Simulation summary

With DFT (PBEsol), we obtain for BaPbTi2O6 (space group No. 25) a mean atomic volume of 12.6 Å³ per atom.
Calculations on ordered Sn0.25Ge0.5Si0.25O2 (space group No. 44) (at 12 GPa) with MACE-MPA-0 (machine-learned potential) yield a mean atomic volume of 9.5 Å³ per atom.